First-principles data

We ran PBE+D3(BJ) on Se-site Bi in 2H-tungsten diselenide (sublattice concentration 1/16) (remark: doubtful: the moment doesn't fit the electron count, so bands are partly filled on this k-mesh) and found that its total spin magnetic moment of the cell is 0.727 Bohr magnetons and its largest on-site spin moment is 0.091 Bohr magnetons.
We ran PBE+D3(BJ) on S-site Bi in 2H-tin disulfide (P-3m1) (sublattice concentration 1/18) and found that its calculated maximum bandgap in the neighbourhood of the Fermi energy is 0.339 eV and its calculated HOMO-LUMO gap is 0.000 eV. In the lab, SnS2 (P-3m1) shows a band gap of 2.1 eV (n-type).
When the CoFe(010) surface (Cmmm) (t_film = 16.2 Å) is calculated with GGA-PBE, the calculated electronic band gap is 0.0 eV. Measurements on bulk CoFe (phase not stated) find a band gap of 0 eV (metallic, no gap).
When CoAs (cobalt arsenide) (Pnma) is calculated with r²SCAN+rVV10, the D(E) averaged from about 0.4 eV below to about 0.4 eV above E_F is 0.430 states/eV per atom, the DOS spin polarization near E_F is 24.63 % and the largest on-site spin moment is 0.375 Bohr magnetons.
When the hexagonal diamond silicon(10-11) surface (P6_3/mmc) (d_slab = 10.3 Å, hydrogen termination) is calculated with r²SCAN, the electron affinity χ is 3.7 eV.
We ran GGA-PBEsol on N-site C in GaAlNAs (P3m1) (sublattice concentration 1/9) and found that its lattice parameter along the a axis is 3.501 Å, its c is 6.040 Å, its mean distance between the dopant and its 4 nearest neighbours is 2.032 Å and its change in cell volume per atom is -0.298 %.
When a neutral As-on-Sn antisite in rock-salt SnAs (Fm-3m) (32-atom cell) is calculated with GGA-PBEsol, the D(E) averaged from about 0.4 eV below to about 0.4 eV above E_F is 0.357 states/eV per atom.
We ran RPBE on Nb4C3N2 (C2/m) (remark: doubtful: it includes the strain energy of another functional's geometry) and found that its E_f is -0.4 eV/atom.
We ran GGA-PBEsol on the (110) surface of MgIn (P4/mmm) (9.1 Å film) and found that its E_surf is 0.7 J/m².
We ran SevenNet-l3i5 (machine-learned potential) on O-site F in Cu2O (cuprous oxide) (Pn-3m) (sublattice concentration 1/8) and found that its substitutional energy is 0.6 eV.
When Al-site Si (next to 4 As) in In3Al2As4Sb (Cm) (sublattice concentration 1/6) is calculated with SevenNet-0 (machine-learned potential), the substitutional energy is 1.1 eV.
When S-site Br in 1T-hafnium disulfide (sublattice concentration 1/18) is calculated with PBE+D3(BJ), the lattice parameter along the a axis is 3.602 Å, the c is 5.829 Å, the mean distance between the dopant and its 3 nearest neighbours is 2.783 Å and the change in cell volume per atom is 0.914 %.
When a neutral O vacancy (site 2 of 6) in TaNb2BiO10 (Amm2) (28-atom cell, from the pure elements) is calculated with GGA-PBE, the energy of formation is -0.9 eV.
We ran PBE+D3(BJ) on InSbTe3 (R3m) and found that its lattice parameter along the a axis is 4.276 Å, its c is 29.16 Å, its D_calc is 6.680 g/cm^3, its mean nearest-neighbour (NN) spacing is 2.985 Å and its mean interlayer spacing ⟨d⟩ is 9.721 Å.
When a neutral P vacancy (next to 1 Al and 3 Ga) in GaAlP2 (P3m1) (36-atom cell) is calculated with r²SCAN (remark: doubtful), the total spin magnetic moment of the cell is 0.500 Bohr magnetons and the largest on-site spin moment is 0.036 Bohr magnetons.
We ran PET-MAD-S 1.6 (machine-learned potential) on the GaBNSb(11-20) surface (P3m1) (t_film = 5.2 Å) and found that its E_surf is 0.3 J/m².
We ran MACE-MPA-0 (machine-learned potential) on HfZr2N3 (I4/mmm) and found that its bulk modulus B is 258 GPa.
We ran GGA-PBE on WMo (Amm2) and found that its volume is 16 Å³ per atom.
We ran LDA on the Ge2N2O(010) surface (Cmc2_1) (t_film = 11.6 Å) and found that its electron affinity χ is 4.9 eV.
When the Cd2Zn3S4Te(11-20) surface (R3m) (t_film = 4.1 Å) is calculated with GGA-PBE, the E_surf is 0.1 J/m².
When Pb6SeS2Te3 (Cm) is calculated with r²SCAN, the volume is 31 Å³ per atom.
When the ScVSn2(100) surface (Pmn2_1) (t_film = 6.4 Å) is calculated with r²SCAN (remark: doubtful: it includes the strain energy of another functional's geometry), the E_surf is 0.9 J/m².
We ran GGA-PBEsol on Cl-site Se (next to 6 K) in K2NaCl3 (P-3m1) (sublattice concentration 1/12) and found that its total spin magnetic moment of the cell is 1 Bohr magnetons and its largest on-site spin moment is 0.492 Bohr magnetons.
When the MoFePt2(110) surface (P4/mmm) (t_film = 7.7 Å) is calculated with GGA-PBE (remark: doubtful: it includes the strain energy of another functional's geometry), the E_surf is 2.5 J/m².
When a nanosheet of InGaS2 (R3m) (2 layers thick) is calculated with PBE+D3(BJ) (remark: doubtful), the electron affinity χ is 4.3 eV.
When NaLiTaNbO6 (C2) is calculated with MACE-MPA-0 (machine-learned potential), the volume is 14 Å³ per atom.
We ran GGA-PBEsol on the wurtzite indium antimonide(10-10) surface (t_film = 12.0 Å) and found that its mean nearest-neighbour (NN) spacing is 2.798 Å, its distance between the top and bottom atomic planes of the slab is 9.941 Å and its min. internuclear distance is 2.751 Å.
We ran r²SCAN on a neutral missing K atom in KHg2 (Imma) (24-site supercell) and found that its D(E) averaged from about 0.4 eV below to about 0.4 eV above E_F is 0.451 states/eV per atom.
We ran TPSS on a nanosheet of BN (boron nitride) (Fmm2) (3 layers thick) and found that its electron affinity χ is 1.7 eV. In experiments on BN (cubic, F-43m), the electron affinity is -0.3 eV.
When Hf3TiSi2Ge2 (Fmmm) is calculated with GGA-PBE, the E_f is -0.4 eV/atom.
When the (11-20) surface of CdHgSSe (R3m) (6.5 Å film) is calculated with GGA-PBE, the electron affinity χ is 4.5 eV.
When Sn3SiSSe7 (P1) is calculated with GGA-PBE, the E_f is -0.3 eV/atom.